First-principles data

Crystal  Space group  Functional  Remark  Result
CsYGeSe3  P2_1/m, No. 11  r2SCAN+rVV10  -  hole mass along the b-axis 0.44 m_e; hole effective mass along [101] 1.1 m_e; hole mass m_h at 13 degrees from [10−1] 22 m_e
CrMnGaC  P-3m1, No. 164  r2SCAN  -  V/N 11.3 A^3/atom
Y9Mg5Pt4  P4/mmm  r2SCAN  -  average Y Bader charge 1.39 e; average Mg Bader charge -0.30 e; average Pt Bader charge -2.75 e
Sr4Ca3Pt2  C2/m, No. 12  r2SCAN  metallic, and in good metals electrons carry most of the heat  bulk/shear modulus ratio 2.64; v_l 2.80 km/s; S-wave velocity V_S 1.40 km/s; average acoustic velocity 1.58 km/s; Debye temperature 140 K; glass limit of κ_lat 0.28 W m⁻¹ K⁻¹
Y3ZrBi5  P6_3/mcm, No. 193  r2SCAN+rVV10  -  average atomic basin volume of yttrium from Bader analysis 17.6 Å3; average atomic basin volume of zirconium from Bader analysis 17.1 Å3; average atomic basin volume of bismuth from Bader analysis 36.0 Å3
half-Heusler YAuSn  F-43m, No. 216  r2SCAN shifted to the HSE06 gap  -  refractive index extrapolated to infinite wavelength 4.17; high-frequency relative permittivity 17.4; refractive index n (λ = 589 nm) 5.26; threshold energy for direct absorption of 1 per micrometer 1.48 eV; calculated energy difference ΔE (absorption onset minus band gap) 1.29 eV; threshold energy for direct absorption of 10 per micrometer 1.72 eV
K2PaI2Br4  C2/m  r2SCAN+rVV10  -  formation enthalpy -1.71 eV/atom
Li3ScIn2O6  C2/m, No. 12  r2SCAN  -  V/N 10.7 A^3/atom
V4Mn3Ga  Pmmm, No. 47  r2SCAN  -  V/N 13.7 A^3/atom
MgHf2TiN4  Imma, No. 74  r2SCAN  -  V/N 10.8 A^3/atom
La(SeO3)Cl  Pnma, No. 62  r2SCAN shifted to the HSE06 gap  -  refractive index extrapolated to infinite wavelength 1.77; high-frequency relative permittivity 3.12; refractive index n (λ = 589 nm) 1.79; optical birefringence (λ → ∞) 0.099; birefringence Δn at 589 nm 0.107; constringence 39
K2TbDyS4  P2/m  r2SCAN+rVV10  -  electron effective mass along [010] 0.49 m_e; conduction-band effective mass at 3° from the a axis 0.50 m_e; electron effective mass at 3° from c* 0.72 m_e
BaNi5Sn2  Immm, No. 71  r2SCAN  -  V_zz at the Ba nucleus -4.75 ×10²¹ V/m²; EFG asymmetry parameter η at the Ba site 0.29; abs(C_Q) for Ba 27.1 MHz; Ba NQR frequency ν_NQR (highest line) 13.8 MHz; V_zz at the Sn nucleus -14.0 ×10²¹ V/m²; EFG asymmetry parameter η at the Sn site 0.41
C17H16O4S  Cc, No. 9  r2SCAN+rVV10  -  first-neighbor distance r(H–O) 0.98 angstrom; first-neighbor distance r(C–H) 1.08 angstrom; first-neighbor distance r(C–O) 1.20 angstrom; nearest-neighbour C–C distance 1.38 angstrom; first-neighbor distance r(C–S) 1.76 angstrom
BaFe2(P2O7)F2  Pmmn, No. 59  r2SCAN+U  -  m_e* 15.00 m_e
Li2CdUS4  P2/m, No. 10  r2SCAN  -  V_zz at the Cd nucleus 2.65 ×10²¹ V/m²; EFG asymmetry parameter η at the Cd site 0.42